Computed values

Σ3(111) grain boundary in Co with substitutional N at the tight site (4-fold supercell)
functional: r2SCAN
E_seg per defect: 0.73 eV
GB energy: 0.72 J m⁻²